First-principles data

r2SCAN on r2SCAN+rVV10 geometries predicts that a freestanding ($\bar{1}$11)-oriented monoclinic Hf$_{0.5}$Zr$_{0.5}$O$_{2}$ (P21/c) thin film with a thickness of 6 cation layers (Hf and Zr in alternate planes, with 2 H2O taken up on each face, doped with 1 Si for Hf per 44 Å² cell, dopants in the middle layers) (remark: not checked against measurements) has a Si substitution energy referenced to α-cristobalite (taken up) and monoclinic HfO$_{2}$ (given off) of 2.150 eV per Si.